DFT results

| formula | symmetry | theory | heat of formation [eV atom⁻¹] |
|---|---|---|---|
| Cs2Li2SeS | Pmma | HSE06 | -1.28 |
| Al1 Ba2 F1 O9 Si1 Sr4 | I-4 | r2SCAN | -3.29 |